Relaxed structures from a DFT study of Ru on Ga's site in Ga3AlP4 (P-43m)

They can include metastable forms and reference structures, such as a clean host or a free molecule. Learned potentials proposed many of the starting structures, and made any amorphous part.

A periodic cell (Al6Ga17P24Ru, net moment 1 μB), relaxed in HSE06:
48
Lattice="-5.4595 -5.4595 5.4595 -5.4595 5.4595 5.4595 -5.4595 0 -10.9189" pbc="T T T"
P -6.815 -1.337 -9.549
Ga -8.181 0.034 -8.183
P -6.863 1.456 -6.792
Ga -8.14 -2.707 -5.511
Al -5.459 0.045 -5.472
Al -10.916 -5.416 -5.447
Al -10.905 -0.034 -5.427
Ga -8.234 2.753 -5.409
P -9.512 -4.008 -4.127
P -6.809 -1.347 -4.116
P -9.57 1.357 -4.073
P -12.199 -1.452 -4.007
Ru -10.916 -2.844 -2.73
Ga -13.624 -0.032 -2.723
Ga -8.209 -0.035 -2.738
Ga -2.726 -0.002 -2.729
Ga -10.917 2.742 -2.73
Ga -5.459 2.73 -2.717
P -9.64 -1.451 -1.448
P -4.092 -1.369 -1.364
P -6.843 1.349 -1.373
P -12.263 1.358 -1.386
P -9.56 4.123 -1.368
P -15.025 -1.347 -1.344
Ga -8.207 -2.738 -0.029
Al -10.93 -0.032 -0.029
Al -5.466 -0.002 -0.005
Ga -8.196 2.735 -0.012
P -6.843 -1.367 1.347
P -9.559 1.345 1.339
P -9.549 -4.085 1.372
P -12.286 -1.354 1.379
P -4.107 1.365 1.364
P -6.82 4.089 1.364
Ga -5.453 -2.727 2.715
Ga -13.651 0.033 2.724
Ga -8.187 0.003 2.73
Ga -10.913 2.73 2.712
Ga -5.46 2.728 2.747
P -6.822 -4.082 4.088
P -9.533 -1.367 4.112
P -4.088 -1.354 4.085
P -6.814 1.343 4.122
P -12.267 1.366 4.095
Ga -8.167 -2.737 5.486
Al -10.909 -0.001 5.465
Ga -8.177 2.735 5.47
P -9.531 1.35 6.831

A periodic cell (Al6Ga17P24Ru, charge -1, net moment 2 μB), relaxed in HSE06:
48
Lattice="-5.4595 -5.4595 5.4595 -5.4595 5.4595 5.4595 -5.4595 0 -10.9189" pbc="T T T"
P -6.813 -1.334 -9.542
Ga -8.166 0.054 -8.161
P -9.524 -1.356 -6.82
P -6.829 1.469 -6.822
P -9.573 4.105 -6.802
Ga -8.144 -2.747 -5.488
Al -5.476 0.056 -5.488
Al -10.899 -5.405 -5.432
Al -10.932 -0.06 -5.428
Ga -8.229 2.712 -5.432
P -9.548 -3.99 -4.1
P -6.801 -1.354 -4.117
P -9.575 1.328 -4.072
Ga -5.48 2.733 -2.751
Ru -10.916 -2.732 -2.727
Ga -13.623 -0.061 -2.749
Ga -8.21 -0.062 -2.712
Ga -2.727 -0.003 -2.73
Ga -10.916 2.726 -2.73
P -9.549 -1.468 -1.357
P -4.091 -1.366 -1.354
P -12.257 1.329 -1.388
P -6.836 1.356 -1.38
P -9.561 4.127 -1.376
Ga -8.158 -2.724 0.027
Al -10.901 -0.057 -0.029
Al -5.467 0.006 0.002
Ga -8.202 2.737 -0.021
P -9.562 1.356 1.345
P -9.547 -4.095 1.369
P -12.31 -1.355 1.362
P -6.801 -1.359 1.392
P -4.104 1.367 1.358
P -6.823 4.091 1.355
Ga -5.435 -2.726 2.749
Ga -8.188 0.013 2.731
Ga -13.668 0.056 2.7
Ga -10.914 2.733 2.722
Ga -5.459 2.732 2.739
P -6.826 -4.094 4.091
P -9.575 -1.36 4.069
P -12.271 1.367 4.101
P -6.811 1.354 4.117
Ga -8.215 -2.725 5.431
Al -10.91 0.007 5.458
Ga -8.173 2.737 5.48
P -6.826 -1.474 6.822
P -9.537 1.355 6.838

A periodic cell (Al6Ga17P24Ru, charge -2, net moment 3 μB), relaxed in HSE06:
48
Lattice="-5.4595 -5.4595 5.4595 -5.4595 5.4595 5.4595 -5.4595 0 -10.9189" pbc="T T T"
P -6.819 -1.351 -9.546
Ga -8.175 0.005 -8.13
P -9.561 -1.379 -6.795
P -6.802 1.382 -6.846
Al -5.501 0.011 -5.48
Ga -8.175 2.681 -5.487
Ga -8.199 -2.778 -5.433
Al -10.945 -0.023 -5.427
P -9.572 -4.076 -4.071
P -12.261 -1.388 -4.072
P -6.826 -1.371 -4.086
P -9.557 1.355 -4.089
P -4.089 1.356 -4.115
Ru -10.919 -2.734 -2.729
Ga -5.474 -2.729 -2.717
Ga -8.21 -0.022 -2.698
Ga -2.728 0.011 -2.73
Ga -10.916 2.717 -2.73
P -6.84 -4.103 -1.362
P -9.573 -1.39 -1.388
P -4.095 -1.357 -1.354
P -12.275 1.357 -1.371
P -6.806 1.38 -1.374
P -9.556 4.109 -1.371
Ga -8.208 -2.688 -0.024
Al -16.333 0.012 0.023
Al -10.888 -0.023 -0.034
Al -5.459 0.016 0.011
Ga -8.196 2.735 -0.015
P -12.272 -1.379 1.336
P -6.818 -1.359 1.378
P -9.564 1.377 1.368
P -4.074 1.357 1.362
P -6.82 4.101 1.355
Ga -10.908 -2.724 2.702
Ga -13.659 0.004 2.671
Ga -8.187 0.019 2.731
Ga -5.44 2.731 2.717
Ga -5.466 -2.724 2.757
P -6.825 -4.105 4.114
P -9.558 -1.358 4.083
P -6.809 1.378 4.093
P -4.089 4.089 4.088
Al -10.917 0.016 5.45
Ga -8.165 -2.688 5.48
Ga -8.179 2.736 5.474
P -9.567 1.379 6.834
Ga -8.164 -0.022 8.158

A periodic cell (Al6Ga17P24Ru, charge +3, net moment 2 μB), relaxed in HSE06:
48
Lattice="-5.4595 -5.4595 5.4595 -5.4595 5.4595 5.4595 -5.4595 0 -10.9189" pbc="T T T"
P -6.752 1.446 -6.894
Ga -8.155 -2.656 -5.494
Al -10.871 0.009 -5.469
Al -5.385 -0.004 -5.451
Ga -8.213 2.802 -5.432
P -6.8 -1.348 -4.112
P -9.538 1.365 -4.104
P -9.633 -4 -4.014
P -12.227 -1.423 -4.021
Ga -8.151 0.019 -2.781
Ru -10.922 -2.715 -2.722
Ga -13.682 0.018 -2.679
Ga -2.724 -0.02 -2.73
Ga -10.913 2.731 -2.733
Ga -5.462 2.726 -2.697
P -9.609 -1.418 -1.43
P -4.089 -1.368 -1.37
P -6.832 1.346 -1.354
P -12.294 1.371 -1.356
P -9.552 4.075 -1.363
Ga -8.155 -2.782 0.019
Al -10.963 0.009 0.011
Al -5.454 -0.016 -0.009
Al -0.07 0.002 -0.009
Ga -8.177 2.712 0.014
P -6.831 -1.358 1.346
P -9.539 1.332 1.345
P -9.557 -4.071 1.382
P -12.283 -1.351 1.386
P -4.113 1.375 1.382
P -6.822 4.089 1.368
Ga -5.451 -2.733 2.693
Ga -8.188 -0.021 2.731
Ga -2.745 -0.026 2.66
Ga -10.882 2.722 2.707
Ga -13.629 -0.018 2.8
Ga -5.488 2.721 2.751
P -6.817 -4.067 4.076
P -9.544 -1.359 4.113
P -4.096 -1.355 4.08
P -6.833 1.332 4.113
P -12.257 1.38 4.08
P -4.119 4.114 4.115
Ga -8.22 -2.783 5.435
Ga -8.198 2.712 5.443
Al -10.923 -0.014 5.466
P -9.541 1.346 6.814
P -6.82 4.075 6.822

A periodic cell (Al6Ga17P24Ru, charge -3, net moment 2 μB), relaxed in HSE06:
48
Lattice="-5.4595 -5.4595 5.4595 -5.4595 5.4595 5.4595 -5.4595 0 -10.9189" pbc="T T T"
P -6.819 -1.326 -9.543
Ga -8.178 0.03 -8.113
P -9.563 -1.377 -6.796
P -6.857 1.417 -6.795
Ga -8.161 -2.774 -5.469
Al -5.512 0.044 -5.485
Ga -8.213 2.685 -5.451
Al -10.862 -5.413 -5.429
Al -10.955 -0.058 -5.392
P -9.52 -4.033 -4.12
P -6.82 -1.362 -4.094
P -9.579 1.344 -4.063
P -12.185 -1.466 -4.007
Ga -13.59 -0.062 -2.784
Ru -10.922 -2.902 -2.726
Ga -5.479 -2.729 -2.726
Ga -8.24 -0.062 -2.678
Ga -2.729 0.016 -2.729
Ga -10.916 2.723 -2.73
P -9.644 -1.468 -1.458
P -6.839 -4.095 -1.36
P -15.014 -1.36 -1.363
P -4.102 -1.351 -1.352
P -12.252 1.344 -1.397
P -6.819 1.383 -1.382
P -9.557 4.135 -1.374
Ga -8.231 -2.661 -0.051
Al -10.874 -0.059 -0.07
Al -5.469 0.031 0.013
Ga -8.201 2.75 -0.02
P -9.541 -4.093 1.344
P -12.271 -1.375 1.336
P -6.823 -1.352 1.376
P -9.572 1.373 1.352
P -4.076 1.366 1.361
P -6.815 4.109 1.353
Ga -10.909 -2.72 2.702
Ga -13.658 0.032 2.652
Ga -8.186 0.039 2.731
Ga -5.437 2.734 2.727
Ga -5.465 -2.722 2.757
P -6.834 -4.094 4.116
P -9.551 -1.351 4.085
P -6.8 1.376 4.108
Al -10.908 0.03 5.448
Ga -8.142 -2.661 5.508
Ga -8.174 2.75 5.479
P -9.554 1.381 6.84

A periodic cell (Al6Ga17P24Ru, charge +2, net moment 1 μB), relaxed in HSE06:
48
Lattice="-5.4595 -5.4595 5.4595 -5.4595 5.4595 5.4595 -5.4595 0 -10.9189" pbc="T T T"
P -6.76 1.407 -6.889
P -9.578 4.114 -6.797
Ga -8.171 -2.673 -5.477
Al -10.882 0.001 -5.466
Al -5.401 0.012 -5.465
Ga -8.2 2.786 -5.444
P -6.798 -1.352 -4.117
P -9.539 1.362 -4.106
P -9.63 -4.039 -4.017
P -12.218 -1.412 -4.024
Ga -8.157 0.008 -2.779
Ru -10.925 -2.722 -2.72
Ga -13.673 0.006 -2.682
Ga -2.727 -0.006 -2.731
Ga -10.915 2.736 -2.731
Ga -5.456 2.729 -2.707
P -9.614 -1.411 -1.434
P -4.09 -1.365 -1.368
P -6.833 1.348 -1.368
P -12.293 1.367 -1.351
P -9.547 4.082 -1.362
Ga -8.166 -2.779 0.008
Al -10.95 0.001 0.006
Al -5.46 -0.008 -0.012
Al -0.057 0.018 0.007
Ga -8.175 2.716 0.009
P -6.835 -1.36 1.345
P -9.547 1.341 1.347
P -9.553 -4.08 1.379
P -12.282 -1.35 1.384
P -4.121 1.369 1.374
P -6.822 4.093 1.367
Ga -5.456 -2.733 2.702
Ga -8.187 -0.011 2.729
Ga -2.739 -0.007 2.674
Ga -10.891 2.728 2.714
Ga -5.48 2.731 2.746
Ga -13.636 -0.001 2.785
P -6.821 -4.077 4.079
P -9.539 -1.36 4.114
P -4.095 -1.356 4.08
P -6.822 1.34 4.111
P -12.252 1.37 4.087
Ga -8.209 -2.779 5.449
Ga -8.197 2.716 5.446
Al -10.915 -0.008 5.47
P -9.537 1.348 6.824
P -6.826 4.08 6.821

A periodic cell (Al6Ga17P24Ru, charge -1), relaxed in HSE06:
48
Lattice="-5.4595 -5.4595 5.4595 -5.4595 5.4595 5.4595 -5.4595 0 -10.9189" pbc="T T T"
P -6.81 -1.304 -9.544
Ga -8.174 0.072 -8.149
P -6.917 1.504 -6.725
Ga -8.095 -2.717 -5.562
Al -5.494 0.072 -5.469
Al -10.883 -5.388 -5.447
Al -10.923 -0.068 -5.4
Ga -8.28 2.743 -5.356
P -9.457 -3.957 -4.192
P -6.814 -1.346 -4.117
P -12.142 -1.517 -3.972
P -9.6 1.341 -4.04
Ga -13.585 -0.079 -2.753
Ru -10.917 -3.002 -2.732
Ga -8.248 -0.08 -2.707
Ga -2.727 0.01 -2.73
Ga -5.463 2.735 -2.72
Ga -10.917 2.754 -2.728
P -9.694 -1.519 -1.49
P -6.812 -4.088 -1.359
P -4.093 -1.365 -1.364
P -12.233 1.339 -1.416
P -6.857 1.351 -1.384
P -9.565 4.157 -1.372
P -15.021 -1.345 -1.341
Al -10.909 -0.069 -0.058
Ga -8.23 -2.71 -0.047
Al -5.47 0.013 -0.008
Ga -8.206 2.749 -0.022
P -6.839 -1.362 1.343
P -9.565 1.344 1.33
P -9.549 -4.08 1.368
P -12.29 -1.348 1.381
P -4.104 1.372 1.36
P -6.821 4.093 1.364
Ga -5.448 -2.725 2.719
Ga -8.186 0.012 2.729
Ga -13.658 0.069 2.691
Ga -10.921 2.731 2.708
Ga -5.454 2.731 2.753
P -6.824 -4.078 4.091
P -9.533 -1.361 4.116
P -4.083 -1.347 4.08
P -6.808 1.342 4.13
Ga -8.144 -2.71 5.505
Al -10.905 0.013 5.467
Ga -8.168 2.75 5.479
P -9.517 1.35 6.839

A periodic cell (Al6Ga17P24Ru, charge +1), relaxed in DD-RSH-CAM:
48
Lattice="-5.4595 -5.4595 5.4595 -5.4595 5.4595 5.4595 -5.4595 0 -10.9189" pbc="T T T"
P -6.775 1.424 -6.878
Ga -8.193 -2.692 -5.462
Al -10.888 -0.005 -5.45
Al -5.425 0.022 -5.476
Ga -8.182 2.766 -5.456
P -6.807 -1.343 -4.121
P -9.543 1.371 -4.109
P -4.1 1.371 -4.088
P -9.61 -4.025 -4.03
P -12.218 -1.421 -4.032
Ga -8.185 -0.002 -2.765
Ru -10.924 -2.727 -2.723
Ga -13.645 -0.003 -2.697
Ga -2.727 -0.004 -2.73
Ga -10.917 2.733 -2.729
Ga -5.461 2.73 -2.711
P -9.616 -1.422 -1.428
P -4.093 -1.369 -1.366
P -6.832 1.341 -1.365
P -9.554 4.09 -1.357
P -15.027 -1.34 -1.335
P -12.291 1.374 -1.348
Ga -8.191 -2.76 -0.011
Al -10.946 -0.006 -0.011
Al -5.457 -0.01 -0.007
Al -0.031 0.024 0.019
Ga -8.183 2.718 0.002
P -6.835 -1.367 1.34
P -9.553 1.336 1.343
P -12.285 -1.344 1.377
P -4.112 1.363 1.365
P -6.82 4.089 1.367
Ga -5.452 -2.731 2.708
Ga -8.187 -0.015 2.729
Ga -2.718 0.009 2.697
Ga -10.905 2.728 2.71
Ga -5.465 2.729 2.749
Ga -13.658 0.012 2.762
P -6.813 -4.088 4.087
P -9.539 -1.366 4.117
P -4.092 -1.346 4.084
P -6.818 1.335 4.114
P -12.261 1.363 4.094
Ga -8.181 -2.759 5.468
Al -10.917 -0.01 5.467
Ga -8.189 2.718 5.455
P -9.539 1.34 6.821
P -6.82 4.089 6.818

A periodic cell (Al6Ga17P24Ru, net moment 1 μB), relaxed in DD-RSH-CAM:
48
Lattice="-5.4595 -5.4595 5.4595 -5.4595 5.4595 5.4595 -5.4595 0 -10.9189" pbc="T T T"
P -6.812 -1.331 -9.552
Ga -8.175 0.04 -8.18
P -6.855 1.461 -6.787
Ga -8.14 -2.706 -5.514
Al -5.46 0.048 -5.472
Al -10.915 -5.414 -5.448
Al -10.904 -0.036 -5.426
Ga -8.234 2.755 -5.406
P -9.519 -4.003 -4.133
P -6.806 -1.344 -4.119
P -9.574 1.354 -4.075
P -12.189 -1.455 -4.007
Ru -10.915 -2.844 -2.729
Ga -13.62 -0.038 -2.723
Ga -8.215 -0.04 -2.738
Ga -2.726 -0.002 -2.729
Ga -10.917 2.744 -2.73
Ga -5.46 2.729 -2.715
P -9.651 -1.453 -1.446
P -4.095 -1.368 -1.361
P -6.844 1.342 -1.372
P -12.259 1.355 -1.383
P -9.563 4.129 -1.366
P -15.029 -1.344 -1.341
Ga -8.211 -2.737 -0.031
Al -10.931 -0.034 -0.029
Al -5.466 -0.002 -0.006
Ga -8.197 2.735 -0.014
P -6.841 -1.365 1.342
P -9.561 1.34 1.335
P -9.552 -4.087 1.371
P -12.284 -1.349 1.38
P -4.109 1.361 1.361
P -6.817 4.09 1.362
Ga -5.452 -2.728 2.713
Ga -13.657 0.039 2.721
Ga -8.187 0.001 2.73
Ga -10.913 2.728 2.711
Ga -5.46 2.726 2.749
P -6.819 -4.084 4.09
P -9.535 -1.365 4.117
P -4.09 -1.349 4.084
P -6.811 1.338 4.127
P -12.265 1.363 4.098
Ga -8.164 -2.736 5.489
Al -10.909 -0.001 5.465
Ga -8.177 2.735 5.471
P -9.531 1.344 6.831

A periodic cell (Al6Ga17P24Ru, charge -1, net moment 2 μB), relaxed in DD-RSH-CAM:
48
Lattice="-5.4595 -5.4595 5.4595 -5.4595 5.4595 5.4595 -5.4595 0 -10.9189" pbc="T T T"
P -6.81 -1.328 -9.545
Ga -8.163 0.058 -8.158
P -9.524 -1.35 -6.818
P -6.827 1.473 -6.815
P -9.575 4.109 -6.8
Ga -8.14 -2.746 -5.492
Al -5.479 0.058 -5.488
Al -10.896 -5.403 -5.432
Al -10.935 -0.062 -5.428
Ga -8.233 2.713 -5.428
P -9.55 -3.987 -4.107
P -6.799 -1.349 -4.119
P -9.58 1.323 -4.073
P -4.09 1.361 -4.093
Ga -13.619 -0.065 -2.75
Ga -5.482 2.732 -2.753
Ru -10.916 -2.731 -2.727
Ga -8.214 -0.065 -2.71
Ga -2.727 -0.005 -2.73
Ga -10.916 2.727 -2.73
P -4.094 -1.365 -1.35
P -12.251 1.324 -1.386
P -6.835 1.351 -1.378
P -9.565 4.133 -1.374
P -9.551 -1.47 -1.35
Ga -8.156 -2.725 0.031
Al -10.898 -0.058 -0.027
Al -5.467 0.006 0.002
Ga -8.203 2.738 -0.024
P -9.564 1.354 1.342
P -6.795 -1.357 1.392
P -12.309 -1.35 1.36
P -4.106 1.363 1.355
P -6.82 4.092 1.352
Ga -8.188 0.013 2.731
Ga -13.672 0.06 2.697
Ga -10.915 2.733 2.722
Ga -5.458 2.731 2.739
Ga -5.432 -2.727 2.751
P -6.823 -4.098 4.093
P -9.58 -1.357 4.07
P -12.269 1.364 4.103
P -6.809 1.352 4.12
Ga -8.218 -2.726 5.427
Al -10.91 0.007 5.458
Ga -8.172 2.737 5.482
P -6.825 -1.476 6.815
P -9.538 1.35 6.837

A periodic cell (Al6Ga17P24Ru, charge -2, net moment 3 μB), relaxed in DD-RSH-CAM:
48
Lattice="-5.4595 -5.4595 5.4595 -5.4595 5.4595 5.4595 -5.4595 0 -10.9189" pbc="T T T"
P -6.816 -1.347 -9.549
Ga -8.174 0.004 -8.128
P -9.565 -1.375 -6.792
P -6.799 1.373 -6.838
Al -5.504 0.006 -5.475
Ga -8.173 2.68 -5.486
Ga -8.2 -2.779 -5.433
P -9.575 -4.084 -4.079
P -12.259 -1.379 -4.08
P -6.826 -1.371 -4.085
P -9.561 1.354 -4.093
P -4.091 1.351 -4.119
Ru -10.918 -2.733 -2.729
Ga -5.476 -2.729 -2.713
Ga -8.211 -0.02 -2.697
Ga -2.728 0.01 -2.73
Ga -10.916 2.718 -2.73
P -6.84 -4.107 -1.358
P -9.575 -1.38 -1.38
P -4.097 -1.355 -1.35
P -12.271 1.355 -1.367
P -6.802 1.377 -1.372
P -9.559 4.113 -1.368
Ga -8.209 -2.686 -0.023
Al -16.331 0.007 0.018
Al -10.885 -0.017 -0.028
Al -5.459 0.015 0.011
Ga -8.196 2.735 -0.016
P -12.268 -1.375 1.333
P -6.814 -1.358 1.376
P -9.565 1.378 1.369
P -4.073 1.353 1.358
P -6.818 4.103 1.351
Ga -10.907 -2.724 2.7
Ga -13.66 0.003 2.669
Ga -8.187 0.017 2.731
Ga -5.438 2.731 2.713
Ga -5.467 -2.725 2.759
P -6.823 -4.11 4.118
P -9.562 -1.357 4.085
P -6.808 1.38 4.091
Al -10.917 0.016 5.45
Ga -8.164 -2.686 5.479
Al -5.488 -0.017 5.487
Ga -8.179 2.735 5.475
P -9.571 1.376 6.832
Ga -8.162 -0.02 8.156
P -9.548 -1.37 9.546

A periodic cell (Al6Ga17P24Ru, charge +3, net moment 2 μB), relaxed in DD-RSH-CAM:
48
Lattice="-5.4595 -5.4595 5.4595 -5.4595 5.4595 5.4595 -5.4595 0 -10.9189" pbc="T T T"
P -6.747 1.449 -6.896
P -9.574 4.114 -6.801
Ga -8.155 -2.661 -5.499
Al -10.879 0.01 -5.473
Al -5.393 -0.004 -5.45
Ga -8.214 2.797 -5.425
P -6.805 -1.348 -4.115
P -9.548 1.355 -4.106
P -9.639 -3.997 -4.011
P -12.221 -1.422 -4.017
Ga -8.149 0.024 -2.78
Ru -10.922 -2.714 -2.721
Ga -13.685 0.024 -2.68
Ga -2.725 -0.019 -2.73
Ga -10.913 2.733 -2.732
Ga -5.462 2.724 -2.702
P -9.616 -1.417 -1.435
P -4.09 -1.368 -1.368
P -12.284 1.362 -1.355
P -9.557 4.083 -1.356
P -6.822 1.344 -1.348
Ga -8.154 -2.778 0.021
Al -10.956 0.011 0.014
Al -5.448 -0.015 -0.009
Al -0.062 0.001 -0.009
Ga -8.177 2.712 0.012
P -6.819 -1.356 1.343
P -9.536 1.33 1.348
P -9.56 -4.077 1.372
P -12.278 -1.346 1.379
P -4.111 1.374 1.377
P -6.822 4.09 1.367
Ga -5.45 -2.735 2.699
Ga -8.187 -0.028 2.731
Ga -2.744 -0.026 2.66
Ga -10.885 2.722 2.706
Ga -13.629 -0.019 2.799
Ga -5.486 2.721 2.751
P -6.814 -4.074 4.085
P -9.556 -1.356 4.115
P -4.1 -1.349 4.087
P -6.834 1.33 4.111
P -12.258 1.378 4.084
Ga -8.221 -2.778 5.433
Ga -8.197 2.712 5.445
Al -10.928 -0.015 5.466
P -9.551 1.344 6.806
P -6.814 4.082 6.816

A periodic cell (Al6Ga17P24Ru, charge -3, net moment 2 μB), relaxed in DD-RSH-CAM:
48
Lattice="-5.4595 -5.4595 5.4595 -5.4595 5.4595 5.4595 -5.4595 0 -10.9189" pbc="T T T"
P -6.816 -1.323 -9.546
Ga -8.178 0.027 -8.114
P -9.567 -1.372 -6.792
P -6.845 1.404 -6.793
Ga -8.17 -2.774 -5.463
Al -5.512 0.036 -5.477
Ga -8.203 2.686 -5.457
Al -10.862 -5.419 -5.435
Al -10.957 -0.053 -5.395
P -9.535 -4.041 -4.118
P -6.823 -1.363 -4.092
P -9.577 1.344 -4.072
P -12.181 -1.459 -4.014
Ga -13.586 -0.061 -2.785
Ru -10.925 -2.898 -2.723
Ga -5.479 -2.729 -2.724
Ga -8.243 -0.06 -2.677
Ga -2.729 0.016 -2.729
Ga -10.916 2.722 -2.73
P -9.647 -1.462 -1.453
P -6.839 -4.099 -1.356
P -15.012 -1.36 -1.365
P -12.252 1.344 -1.389
P -6.817 1.381 -1.381
P -9.559 4.137 -1.371
P -4.105 -1.349 -1.348
Ga -8.232 -2.658 -0.051
Al -10.871 -0.055 -0.068
Al -5.469 0.032 0.012
Ga -8.201 2.749 -0.021
P -9.542 -4.096 1.341
P -12.267 -1.37 1.333
P -6.813 4.112 1.349
P -6.82 -1.35 1.374
P -9.574 1.372 1.352
P -4.076 1.362 1.357
Ga -10.908 -2.72 2.702
Ga -13.66 0.03 2.652
Ga -8.185 0.04 2.731
Ga -5.437 2.735 2.724
Ga -5.466 -2.723 2.758
P -6.833 -4.097 4.12
P -9.553 -1.348 4.087
P -6.797 1.376 4.108
Al -10.907 0.031 5.448
Ga -8.141 -2.657 5.508
Ga -8.174 2.749 5.479
P -9.556 1.377 6.839

A periodic cell (Al6Ga17P24Ru, charge +2, net moment 1 μB), relaxed in DD-RSH-CAM:
48
Lattice="-5.4595 -5.4595 5.4595 -5.4595 5.4595 5.4595 -5.4595 0 -10.9189" pbc="T T T"
P -6.746 1.414 -6.89
P -9.584 4.12 -6.79
Ga -8.175 -2.675 -5.471
Al -10.877 0.001 -5.462
Al -5.397 0.015 -5.47
Ga -8.196 2.785 -5.45
P -6.792 -1.345 -4.124
P -9.537 1.362 -4.109
P -9.644 -4.032 -4.016
P -12.202 -1.416 -4.026
Ga -8.162 0.001 -2.778
Ru -10.926 -2.722 -2.72
Ga -13.669 -0.001 -2.683
Ga -2.727 -0.004 -2.731
Ga -10.915 2.734 -2.731
Ga -5.459 2.73 -2.704
P -9.63 -1.416 -1.433
P -4.092 -1.363 -1.366
P -6.834 1.341 -1.365
P -9.548 4.084 -1.362
P -12.295 1.367 -1.349
Ga -8.17 -2.777 0
Al -10.954 0.001 0.002
Al -5.46 -0.01 -0.011
Al -0.06 0.021 0.012
Ga -8.176 2.716 0.008
P -6.834 -1.36 1.34
P -9.55 1.335 1.341
P -9.557 -4.079 1.375
P -12.282 -1.347 1.38
P -4.127 1.365 1.373
P -6.82 4.095 1.365
Ga -5.453 -2.732 2.7
Ga -8.187 -0.012 2.729
Ga -2.736 -0.002 2.677
Ga -10.89 2.729 2.71
Ga -5.481 2.732 2.75
Ga -13.639 0.004 2.782
P -6.817 -4.076 4.083
P -9.54 -1.359 4.118
P -4.095 -1.353 4.083
P -6.819 1.333 4.117
P -12.247 1.367 4.088
Ga -8.196 2.716 5.447
Ga -8.205 -2.777 5.457
Al -10.915 -0.01 5.47
P -9.537 1.34 6.821
P -6.825 4.082 6.821

A periodic cell (Al6Ga17P24Ru, charge -1), relaxed in DD-RSH-CAM:
48
Lattice="-5.4595 -5.4595 5.4595 -5.4595 5.4595 5.4595 -5.4595 0 -10.9189" pbc="T T T"
P -6.807 -1.297 -9.546
Ga -8.169 0.078 -8.146
P -6.912 1.509 -6.718
Ga -8.094 -2.713 -5.567
Al -5.496 0.075 -5.468
Al -10.882 -5.385 -5.448
Al -10.924 -0.072 -5.398
Ga -8.282 2.747 -5.352
P -9.462 -3.952 -4.199
P -6.811 -1.342 -4.119
P -12.13 -1.523 -3.97
P -9.605 1.336 -4.042
Ga -13.579 -0.085 -2.754
Ru -10.918 -3.012 -2.732
Ga -8.254 -0.086 -2.706
Ga -2.727 0.009 -2.73
Ga -5.464 2.735 -2.718
Ga -10.917 2.756 -2.728
P -9.705 -1.524 -1.492
P -6.811 -4.09 -1.354
P -4.096 -1.364 -1.361
P -12.228 1.335 -1.414
P -6.857 1.344 -1.383
P -9.568 4.164 -1.369
P -15.024 -1.341 -1.339
Al -10.907 -0.072 -0.06
Ga -8.234 -2.707 -0.05
Al -5.47 0.013 -0.009
Ga -8.207 2.749 -0.024
P -6.837 -1.361 1.339
P -9.567 1.34 1.325
P -9.551 -4.082 1.366
P -12.288 -1.341 1.382
P -4.105 1.369 1.356
P -6.818 4.094 1.361
Ga -5.447 -2.725 2.717
Ga -8.186 0.011 2.729
Ga -13.663 0.076 2.688
Ga -10.921 2.729 2.707
Ga -5.453 2.729 2.754
P -6.822 -4.08 4.092
P -9.536 -1.359 4.12
P -4.085 -1.34 4.079
P -6.806 1.338 4.136
Ga -8.141 -2.707 5.508
Al -10.905 0.013 5.467
Ga -8.167 2.75 5.481
P -9.516 1.344 6.84
